Calculated properties

crystal	symmetry	functional	optical reflectance for 589 nm light [%]	refractive index at 589 nm	optical extinction coefficient at a wavelength of 589 nm	refractive index at 193 nm	optical extinction coefficient at a wavelength of 193 nm
tetragonal SrMg2Bi2	I4/mmm, tetragonal	SCAN	50.18	4.898	2.131	0.621	1.997